HfSnAs2 (P-6m2) by r2SCAN → orbital-resolved DOS at E_F for Hf 5d (eV⁻¹ per Hf atom) 0.29, orbital-resolved DOS at E_F for Sn 5s (eV⁻¹ per Sn atom) 0.045, orbital-resolved DOS at E_F for Sn 5p (eV⁻¹ per Sn atom) 0.063, orbital-resolved DOS at E_F for As 4s (eV⁻¹ per As atom) 0.010, orbital-resolved DOS at E_F for As 4p (eV⁻¹ per As atom) 0.11
VRh8Ga2 (C2/m) by r2SCAN → orbital-resolved DOS at E_F for V 3d (eV⁻¹ per V atom) 0.72, orbital-resolved DOS at E_F for Rh 4d (eV⁻¹ per Rh atom) 0.88, orbital-resolved DOS at E_F for Ga 4s (eV⁻¹ per Ga atom) 0.038, orbital-resolved DOS at E_F for Ga 4p (eV⁻¹ per Ga atom) 0.16
Y2HfPt9 (P4/mmm) by r2SCAN → orbital-resolved DOS at E_F for Y 4d (eV⁻¹ per Y atom) 0.14, orbital-resolved DOS at E_F for Hf 5d (eV⁻¹ per Hf atom) 0.17, orbital-resolved DOS at E_F for Pt 5d (eV⁻¹ per Pt atom) 0.56
Ag5NiBr8 (Immm) by r2SCAN+U+rVV10 → orbital-resolved DOS at E_F for Ag 4d (eV⁻¹ per Ag atom) 0.40, orbital-resolved DOS at E_F for Ni 3d (eV⁻¹ per Ni atom) 0.011, orbital-resolved DOS at E_F for Br 4p (eV⁻¹ per Br atom) 0.42
Sc4CSb2 (I4/mmm) by r2SCAN → orbital-resolved DOS at E_F for Sc 3d (eV⁻¹ per Sc atom) 1.08, orbital-resolved DOS at E_F for C 2p (eV⁻¹ per C atom) 0.077, orbital-resolved DOS at E_F for Sb 5s (eV⁻¹ per Sb atom) 0.006, orbital-resolved DOS at E_F for Sb 5p (eV⁻¹ per Sb atom) 0.068
La3Cu2Ga4 (Cm) by r2SCAN → orbital-resolved DOS at E_F for La 5d (eV⁻¹ per La atom) 0.64, orbital-resolved DOS at E_F for La 4f (eV⁻¹ per La atom) 0.078, orbital-resolved DOS at E_F for Cu 3d (eV⁻¹ per Cu atom) 0.096, orbital-resolved DOS at E_F for Ga 4s (eV⁻¹ per Ga atom) 0.022, orbital-resolved DOS at E_F for Ga 4p (eV⁻¹ per Ga atom) 0.35
CaCoSi3 (I4mm) by r2SCAN → orbital-resolved DOS at E_F for Ca 3d (eV⁻¹ per Ca atom) 0.21, orbital-resolved DOS at E_F for Co 3d (eV⁻¹ per Co atom) 0.61, orbital-resolved DOS at E_F for Si 3p (eV⁻¹ per Si atom) 0.25
Cs5Sb2Br12 (C2/m) by r2SCAN+rVV10 → orbital-resolved DOS at E_F for Sb 5s (eV⁻¹ per Sb atom) 0.70, orbital-resolved DOS at E_F for Sb 5p (eV⁻¹ per Sb atom) 0.012, orbital-resolved DOS at E_F for Br 4p (eV⁻¹ per Br atom) 0.41
Sr2ZnSn3 (P63/mmc) by r2SCAN → orbital-resolved DOS at E_F for Sr 4d (eV⁻¹ per Sr atom) 0.099, orbital-resolved DOS at E_F for Zn 3d (eV⁻¹ per Zn atom) 0.001, orbital-resolved DOS at E_F for Sn 5s (eV⁻¹ per Sn atom) 0.014, orbital-resolved DOS at E_F for Sn 5p (eV⁻¹ per Sn atom) 0.037
HfZr4Ge4 (P4_12_12) by r2SCAN → orbital-resolved DOS at E_F for Hf 5d (eV⁻¹ per Hf atom) 0.85, orbital-resolved DOS at E_F for Zr 4d (eV⁻¹ per Zr atom) 0.93, orbital-resolved DOS at E_F for Ge 4s (eV⁻¹ per Ge atom) 0.008, orbital-resolved DOS at E_F for Ge 4p (eV⁻¹ per Ge atom) 0.12
BaAlSi2 (Pnma) by r2SCAN → orbital-resolved DOS at E_F for Ba 5d (eV⁻¹ per Ba atom) 0.19, orbital-resolved DOS at E_F for Al 3p (eV⁻¹ per Al atom) 0.051, orbital-resolved DOS at E_F for Si 3p (eV⁻¹ per Si atom) 0.20
Li2ScSbO (P4/mmm) by r2SCAN → orbital-resolved DOS at E_F for Sc 3d (eV⁻¹ per Sc atom) 0.044, orbital-resolved DOS at E_F for Sb 5s (eV⁻¹ per Sb atom) 0.00, orbital-resolved DOS at E_F for Sb 5p (eV⁻¹ per Sb atom) 0.051, orbital-resolved DOS at E_F for O 2p (eV⁻¹ per O atom) 0.001